First-principles data

Formula & Case & Functional & Remark & Result \\
\hline
the reaction CHCCH* + O* → CHCC* + OH* on Mo(111) & - & harmonic transition-state theory on r²SCAN+rVV10//rev-vdW-DF2 & the same calculation in rev-vdW-DF2 missed its lab check on barriers & log10 of the forward rate constant in s⁻¹ (200 °C, per site at unit coverages) 1.1; log10 of the forward rate constant in s⁻¹ (300 °C, per site at unit coverages) 3.2; log10 of the forward rate constant in s⁻¹ (400 °C, per site at unit coverages) 4.7; log10 of the backward rate constant in s⁻¹ (300 °C, per site at unit coverages) 4.6 \\
reaction Ru(acac)2(CO)2* + O* → Ru(CH3C(O)CHC(CH2)O)(acac)(CO)2* + OH* on Ru(10-15) & acac: acetylacetonate & harmonic transition-state theory on RPBE//rev-vdW-DF2 & a lower path, on which other bonds change too, may exist & log10 of the forward rate constant in s⁻¹ (200 °C, per site at unit coverages) -4.0; log10 of the forward rate constant in s⁻¹ (300 °C, per site at unit coverages) -1.2; log10 of the forward rate constant in s⁻¹ (400 °C, per site at unit coverages) 0.8; log10 of the backward rate constant in s⁻¹ (300 °C, per site at unit coverages) -11.2 \\
reaction Ir(acac)* + O* → Ir* + CH3C(O)2CHC(CH3)O* on Ir(211) & acac: acetylacetonate & harmonic transition-state theory on rev-vdW-DF2 & this method missed its lab check on barriers; the barrier may be too low, as DFT didn't follow the whole path; only an estimate, as no saddle converged & log10 of the forward rate constant in s⁻¹ (200 °C, per site at unit coverages) -3.4; log10 of the forward rate constant in s⁻¹ (300 °C, per site at unit coverages) -0.4; log10 of the forward rate constant in s⁻¹ (400 °C, per site at unit coverages) 1.6; log10 of the backward rate constant in s⁻¹ (300 °C, per site at unit coverages) 9.8 \\
cleavage of hydrogen from surface-bound SiH3N(CH3)2, with SiH2N(CH3)2 and H both staying adsorbed, on Mo3Si(110) terminated by silicon & - & harmonic transition-state theory on optB88-vdW//rev-vdW-DF2 & the same calculation in rev-vdW-DF2 missed its lab check on barriers & log10 of the forward rate constant in s⁻¹ (200 °C) 10.5; log10 of the forward rate constant in s⁻¹ (300 °C) 11.0; log10 of the forward rate constant in s⁻¹ (400 °C) 11.4; log10 of the reaction probability per collision from the gas (300 °C) 0.0 \\
dissociation of adsorbed N2 into 2 adsorbed N atoms on Ni(111) & - & harmonic transition-state theory on RPBE//rev-vdW-DF2 & - & log10 of the forward rate constant in s⁻¹ (200 °C) -13.4; log10 of the forward rate constant in s⁻¹ (300 °C) -9.0; log10 of the forward rate constant in s⁻¹ (400 °C) -6.0; log10 of the backward rate constant in s⁻¹ (300 °C, per site at unit coverages) -2.9; log10 of the reaction probability per collision from the gas (300 °C) -23.8 \\
loss of one H atom from adsorbed CH3CH2CH2 to the Pt(111) surface, leaving CH3CH2CH* and H* & - & harmonic transition-state theory on RPBE//rev-vdW-DF2 & - & log10 of the forward rate constant in s⁻¹ (200 °C) 5.8; log10 of the forward rate constant in s⁻¹ (300 °C) 7.1; log10 of the forward rate constant in s⁻¹ (400 °C) 7.9; log10 of the backward rate constant in s⁻¹ (300 °C, per site at unit coverages) 6.9 \\
loss of one H atom from adsorbed CH3CC to the W(110) surface, leaving CH2CC* and H* & - & harmonic transition-state theory on r²SCAN+rVV10//rev-vdW-DF2 & the same calculation in rev-vdW-DF2 missed its lab check on barriers & log10 of the forward rate constant in s⁻¹ (200 °C) 6.4; log10 of the forward rate constant in s⁻¹ (300 °C) 7.6; log10 of the forward rate constant in s⁻¹ (400 °C) 8.3; log10 of the backward rate constant in s⁻¹ (300 °C, per site at unit coverages) 7.1 \\
cleavage of hydrogen from surface-bound CH3OH, with CH2OH and H both staying adsorbed, on RuAl(100) terminated by aluminum & - & harmonic transition-state theory on r²SCAN+rVV10//rev-vdW-DF2 & the same calculation in rev-vdW-DF2 missed its lab check on barriers & log10 of the forward rate constant in s⁻¹ (200 °C) -2.2; log10 of the forward rate constant in s⁻¹ (300 °C) 0.3; log10 of the forward rate constant in s⁻¹ (400 °C) 2.1; log10 of the backward rate constant in s⁻¹ (300 °C, per site at unit coverages) 1.3; log10 of the reaction probability per collision from the gas (300 °C) -8.8 \\
the reaction CH2CHCHCO* + O* → CHCHCHCO* + OH* on Rh(211) & - & harmonic transition-state theory on rev-vdW-DF2 & this method missed its lab check on barriers & log10 of the forward rate constant in s⁻¹ (200 °C, per site at unit coverages) 0.7; log10 of the forward rate constant in s⁻¹ (300 °C, per site at unit coverages) 2.8; log10 of the forward rate constant in s⁻¹ (400 °C, per site at unit coverages) 4.2; log10 of the backward rate constant in s⁻¹ (300 °C, per site at unit coverages) 0.9 \\
surface reaction NH3* + Cl* → NH2* + HCl* on the Si-terminated (111) surface of C54 TiSi2 & - & harmonic transition-state theory on r²SCAN+rVV10//rev-vdW-DF2 & the same calculation in rev-vdW-DF2 missed its lab check on barriers & log10 of the forward rate constant in s⁻¹ (200 °C, per site at unit coverages) 2.7; log10 of the forward rate constant in s⁻¹ (300 °C, per site at unit coverages) 4.5; log10 of the forward rate constant in s⁻¹ (400 °C, per site at unit coverages) 5.7; log10 of the backward rate constant in s⁻¹ (300 °C, per site at unit coverages) 9.0 \\
elementary step *SiHN(C(CH3)(NCH(CH3)2))(CH(CH3)2) → *iPr-amd + *SiH on δ-Ni2Si(100) (Ni-terminated, axes b < a < c) & iPr-amd: N,N'-diisopropylacetamidinate & harmonic transition-state theory on optB88-vdW//rev-vdW-DF2 & the same calculation in rev-vdW-DF2 missed its lab check on barriers & log10 of the forward rate constant in s⁻¹ (200 °C) 5.0; log10 of the forward rate constant in s⁻¹ (300 °C) 6.4; log10 of the forward rate constant in s⁻¹ (400 °C) 7.4; log10 of the backward rate constant in s⁻¹ (300 °C, per site at unit coverages) 5.7 \\
SiH4* + F* -> SiH3* + HF* step on the Si-terminated tetragonal MoSi2(112) slab & - & harmonic transition-state theory on r²SCAN+rVV10//rev-vdW-DF2 & the same calculation in rev-vdW-DF2 missed its lab check on barriers & log10 of the forward rate constant in s⁻¹ (200 °C, per site at unit coverages) -9.2; log10 of the forward rate constant in s⁻¹ (300 °C, per site at unit coverages) -5.6; log10 of the forward rate constant in s⁻¹ (400 °C, per site at unit coverages) -3.1; log10 of the backward rate constant in s⁻¹ (300 °C, per site at unit coverages) 2.8 \\
reaction Al(N(CH3)2)2(CH3O)* → Al(N(CH3)2)2* + CH3O* on Al-terminated Al3Ta(110) & - & harmonic transition-state theory on optB88-vdW//rev-vdW-DF2 & the same calculation in rev-vdW-DF2 missed its lab check on barriers & log10 of the forward rate constant in s⁻¹ (200 °C) 6.2; log10 of the forward rate constant in s⁻¹ (300 °C) 7.6; log10 of the forward rate constant in s⁻¹ (400 °C) 8.5; log10 of the backward rate constant in s⁻¹ (300 °C, per site at unit coverages) 11.2; log10 of the reaction probability per collision from the gas (300 °C) 0.0 \\
acetylacetonate transfer from adsorbed Zn(acac) to the Cu(111) surface to leave a bare Zn adatom & acac: acetylacetonate & harmonic transition-state theory on optB88-vdW//rev-vdW-DF2 & the same calculation in rev-vdW-DF2 missed its lab check on barriers & log10 of the forward rate constant in s⁻¹ (200 °C) 4.7; log10 of the forward rate constant in s⁻¹ (300 °C) 6.2; log10 of the forward rate constant in s⁻¹ (400 °C) 7.2; log10 of the backward rate constant in s⁻¹ (300 °C, per site at unit coverages) 12.4 \\
dissociation of adsorbed CH3CHCH3 into adsorbed CH3CCH3 and H on the Ni/Si-terminated NiSi(111) surface & - & harmonic transition-state theory on RPBE//rev-vdW-DF2 & the barrier may be too low, as DFT didn't follow the whole path & log10 of the forward rate constant in s⁻¹ (200 °C) -1.9; log10 of the forward rate constant in s⁻¹ (300 °C) 0.7; log10 of the forward rate constant in s⁻¹ (400 °C) 2.5; log10 of the backward rate constant in s⁻¹ (300 °C, per site at unit coverages) 5.4 \\
Al–ligand bond cleavage in adsorbed Al(CH3CH(CH2)CH3)3I yielding surface-bound Al(CH3CH(CH2)CH3)2I and CH3CH(CH2)CH3 fragments on Al-terminated Al3Ti(110) & - & harmonic transition-state theory on r²SCAN+rVV10//rev-vdW-DF2 & the same calculation in rev-vdW-DF2 missed its lab check on barriers & log10 of the forward rate constant in s⁻¹ (200 °C) 1.9; log10 of the forward rate constant in s⁻¹ (300 °C) 3.6; log10 of the forward rate constant in s⁻¹ (400 °C) 4.8; log10 of the backward rate constant in s⁻¹ (300 °C, per site at unit coverages) 0.0 \\
cyclo[C(CH2CH3)(SiI3)CHCHCHCH](a) → cyclo[C(CH2CH3)(SiI2)CHCHCHCH](a) + I(a) step on a NiSi2(111) slab with Si termination & - & harmonic transition-state theory on optB88-vdW//rev-vdW-DF2 & the same calculation in rev-vdW-DF2 missed its lab check on barriers; the barrier may be too low, as DFT didn't follow the whole path & log10 of the forward rate constant in s⁻¹ (200 °C) 5.0; log10 of the forward rate constant in s⁻¹ (300 °C) 6.4; log10 of the forward rate constant in s⁻¹ (400 °C) 7.4; log10 of the backward rate constant in s⁻¹ (300 °C, per site at unit coverages) -3.6; log10 of the reaction probability per collision from the gas (300 °C) -3.2 \\
the reaction SiH4* + Cl* → SiH3* + HCl* on Si-terminated tetragonal WSi2(112) & - & harmonic transition-state theory on optB88-vdW//rev-vdW-DF2 & the same calculation in rev-vdW-DF2 missed its lab check on barriers & log10 of the forward rate constant in s⁻¹ (200 °C, per site at unit coverages) -4.6; log10 of the forward rate constant in s⁻¹ (300 °C, per site at unit coverages) -1.8; log10 of the forward rate constant in s⁻¹ (400 °C, per site at unit coverages) 0.1; log10 of the backward rate constant in s⁻¹ (300 °C, per site at unit coverages) 4.6 \\
CH2NH(a) → CH2(a) + NH(a) at the Si-terminated NbSi2(10-12) surface & - & harmonic transition-state theory on optB88-vdW//rev-vdW-DF2 & the same calculation in rev-vdW-DF2 missed its lab check on barriers; the surface itself rearranges & log10 of the forward rate constant in s⁻¹ (200 °C) 5.2; log10 of the forward rate constant in s⁻¹ (300 °C) 6.7; log10 of the forward rate constant in s⁻¹ (400 °C) 7.7; log10 of the backward rate constant in s⁻¹ (300 °C, per site at unit coverages) -4.3; log10 of the reaction probability per collision from the gas (300 °C) 0.0 \\
the reaction Ta(HF)NF3* → TaNF3* + HF* on N-terminated ε-TaN(10-11) & - & harmonic transition-state theory on r²SCAN+rVV10//rev-vdW-DF2 & the same calculation in rev-vdW-DF2 missed its lab check on barriers; freeing the products takes more than this barrier; only an estimate, as no saddle converged; a reactant or product has no intact minimum; further bonds break past the saddle & log10 of the forward rate constant in s⁻¹ (200 °C) 12.4; log10 of the forward rate constant in s⁻¹ (300 °C) 12.4; log10 of the forward rate constant in s⁻¹ (400 °C) 12.4 \\
surface reaction Al(C2H5)3Cl(ads) + CoCl(ads) → Al(C2H5)2Cl(ads) + Co(C2H5)Cl(ads) on Al/Co-terminated CoAl(110) & - & harmonic transition-state theory on optB88-vdW//rev-vdW-DF2 & the same calculation in rev-vdW-DF2 missed its lab check on barriers; the program warned about an electronic state; the path may rise further; the barrier may be far too high, as the path may not begin at the reactant's lowest pose; only an estimate, as no saddle converged; further bonds break past the saddle & log10 of the forward rate constant in s⁻¹ (200 °C, per site at unit coverages) 4.4; log10 of the forward rate constant in s⁻¹ (300 °C, per site at unit coverages) 6.2; log10 of the forward rate constant in s⁻¹ (400 °C, per site at unit coverages) 7.6; log10 of the backward rate constant in s⁻¹ (300 °C, per site at unit coverages) -0.8 \\